crystal	space group	system	method	remark	first (lowest) phonon-scattering resonance frequency, from phase shifts, whether sharp or broad [THz]
4H-SiC	P6$_{3}$mc, no. 186	sodium substitutional on carbon, 4H, Na on the C(h) site, relaxed off-center into an interstitial–vacancy-like configuration, q = +2, 1 unpaired electron	r2SCAN + T-matrix	not checked against measurements; the defect's scattering is probably a little low; a charged defect's resonance can depend on the cell's size; leaves out scattering by the defect's spin or reorientation	3.4
MgO	Fm-3m, no. 225	cadmium substitutional on magnesium, electrically neutral	PBEsol (partly with r2SCAN force constants) + T-matrix	not checked against measurements	4.2